Simulation summary

With PET-MAD-S 1.6 (machine-learned potential), we obtain for the point defect V<sub>Cu</sub><sup>0</sup> (site 2 of 2) in intermetallic NbCu<sub>2</sub> (space group P6<sub>3</sub>/mmc, #194) (36-atom cell, Cu-rich) a ΔE<sub>f</sub> of 2.06 eV.
Calculations on the point defect Ti<sub>Mo</sub><sup>0</sup> (site 2 of 2) in titanium molybdenum niobium selenide TiMo<sub>2</sub>NbSe<sub>8</sub> (space group Pmm2, #25) (24-atom cell, from the pure elements) with r2SCAN+rVV10 yield a ΔE<sub>f</sub> of -0.90 eV.
Calculations on the point defect H<sub>i</sub><sup>0</sup> in vanadium sulfide VS (space group P-6m2, #187) (36-atom cell, S-rich) with r2SCAN meta-GGA yield a ΔE<sub>f</sub> of 0.54 eV.
With HSE06 hybrid DFT, we obtain for the point defect V<sub>Sb</sub><sup>0</sup> (site 2 of 4) in Al<sub>3</sub>PSb<sub>2</sub> (space group Pm, #6) (48-atom cell, from the pure elements) (remark: doubtful: it includes the strain energy of another functional's geometry) a ΔE<sub>f</sub> of 3.75 eV.
With HSE06 hybrid DFT, we obtain for the point defect V<sub>In</sub><sup>0</sup> (site 5 of 5) in intermetallic Pd<sub>2</sub>Ni<sub>2</sub>AgIn<sub>5</sub> (space group P3m1, #156) (30-atom cell, from the pure elements) (remark: doubtful: it includes the strain energy of another functional's geometry) a ΔE<sub>f</sub> of 2.45 eV.
With r2SCAN meta-GGA, we obtain for the point defect V<sub>Ga</sub><sup>0</sup> (13-fold site) in intermetallic BaIr<sub>2</sub>PdGa<sub>4</sub> (space group R-3m, #166) (32-atom cell, from the pure elements) a ΔE<sub>f</sub> of 1.97 eV.
Calculations on a neutral Te-on-Y antisite (next to 3 Se and 3 Te) in Y8PTe4Se3 (space group R-3m) (32-atom cell, from the pure elements) with DFT (PBEsol) (remark: doubtful) yield a ΔE<sub>f</sub> of 2.84 eV.
Calculations on the point defect Cu<sub>Y</sub><sup>0</sup> in yttrium copper silicide YCuSi (space group P-6m2, #187) (36-atom cell, from the pure elements) with PET-MAD-S 1.6 (machine-learned potential) yield a ΔE<sub>f</sub> of 4.22 eV.
With r2SCAN meta-GGA, we obtain for the point defect V<sub>Mg</sub><sup>0</sup> (next to 2 Bi and 10 Mg) in intermetallic Mg<sub>8</sub>Bi (space group I4/mmm, #139) (72-atom cell, Mg-rich) a ΔE<sub>f</sub> of 0.55 eV.
With r2SCAN meta-GGA, we obtain for the point defect V<sub>Ga</sub><sup>0</sup> in calcium gallium germanide Ca<sub>5</sub>GaGe<sub>2</sub> (space group I4/mcm, #140) (32-atom cell, from the pure elements) a ΔE<sub>f</sub> of 1.18 eV.
With BEEF-vdW, we obtain for the point defect Cu<sub>Si</sub><sup>0</sup> in Cu<sub>2</sub>MnSiS<sub>4</sub> (space group I-42m, #121) (32-atom cell, from the pure elements) (remark: doubtful: it includes the strain energy of another functional's geometry) a ΔE<sub>f</sub> of 1.70 eV.
With DFT-LDA, we obtain for the point defect Zr<sub>Hf</sub><sup>0</sup> in Hf<sub>2</sub>ZrS<sub>4</sub>Se<sub>2</sub> (space group P-3m1, #164) (36-atom cell, from the pure elements) (remark: doubtful: it includes the strain energy of another functional's geometry) a ΔE<sub>f</sub> of -0.04 eV.
Calculations on a neutral B vacancy in Pt5B2 (space group P-1) (28-atom cell, B-rich) with DFT (PBEsol) yield a ΔE<sub>f</sub> of 0.97 eV.
With rev-vdW-DF2, we obtain for a neutral Ga interstitial in Y8GaAl2 (space group P-1) (33-atom cell, from the pure elements) (remark: doubtful: it includes the strain energy of another functional's geometry) a ΔE<sub>f</sub> of -0.67 eV.
With rVV10, we obtain for the point defect Se<sub>i</sub><sup>0</sup> in Ga<sub>6</sub>Se<sub>5</sub>S (space group P3m1, #156) (36-atom cell, from the pure elements) a ΔE<sub>f</sub> of 1.83 eV.
Calculations on a neutral Pt vacancy (next to 5 Sb and 1 Sn) in Pt2SnSb3 (space group Pm) (24-atom cell, from the pure elements) with PET-MAD-S 1.6 (machine-learned potential) yield a ΔE<sub>f</sub> of 3.36 eV.